First-principles data

DFT-LDA predicts that Ga₅N₂As₂Sb in R3m has an average volume per atom of 18.6 Å³/atom. HSE06 hybrid DFT gives Al₃PtNb₂ in Cmmm a frequency of the lowest Γ-point optical mode (negative values denote imaginary frequencies) of 65.19 cm⁻¹. r2SCAN+rVV10 gives GeIn₂S₂Te₂ in R3m (on the lattice of SnIn2S2Te2) a frequency of the lowest Γ-point optical mode (negative values denote imaginary frequencies) of -70.59 cm⁻¹. r2SCAN meta-GGA predicts that Co₂MnMg in P4/mmm (-2.25% biaxial strain in the (001) plane, other dimensions held) has a D(E) averaged from about 0.2 eV below to about 0.2 eV above EF of 0.749 states/eV per atom, a mean magnitude of the group velocity on the Fermi surface of 2.602 10⁵ m/s, a degree of spin polarisation around EF of 7.24 %, a largest atomic spin magnetic moment of 2.473 μB, a total energy per atom referenced to zero strain of 12.92 meV atom⁻¹ and a mean biaxial stress (tension positive) of -7.804 GPa.